Computed values

At the r2SCAN+U level, Cu<sub>3</sub>F<sub>14</sub>Ti<sub>2</sub> (space group P-1) (remark: the magnetic order is undecided) shows a net spin moment of 0.05 μB per atom.

At the r2SCAN level, ordered SrTe<sub>0.5</sub>S<sub>0.5</sub> (space group R-3m) shows a formation energy of -2.21 eV per atom.

According to r2SCAN, Pa4C3 (space group R-3m) has a ρ of 12.94 g/cc, an energy relative to competing phases of 38 meV per atom, an E<sub>coh</sub> per atom of 7.36 eV per atom and a N(E<sub>F</sub>) of 0.88 per eV per atom.

According to r2SCAN+rVV10, Tl2HgO2 (space group C2221) has a V/N of 21.5 Å³/atom.